According to PBEsol with a finer k-mesh on r2SCAN+rVV10 geometries, a shorted capacitor of polar (Pca21) Hf0.5Zr0.5O2 (111) between Rh(111) electrodes (6 cation planes thick, ordered alloy, fcc Rh strained to fit the film, abrupt single-domain model, polarization counted from cubic fluorite, with 1/2 O removed and 1/2 F added for each outermost cation at its top interface, polarized away from the top interface) (remark: not checked against measurements; includes any change in the interface's reconstruction) has an energy change from the stoichiometric interface (relative to O2 and F2 at 0 K, uncorrected) of -0.30 eV per O replaced.